* K2TeSe3 (P2_1/c): G0W0 with spin-orbit coupling calculated band gap 2.96 eV
* Fe2TeI3 (Cm): r2SCAN+U+rVV10 bulk modulus 19 GPa